TaWMoAsP2 (Cm)
functional: SevenNet-l3i5 (machine-learned potential)
energy of formation: -0.53 eV per atom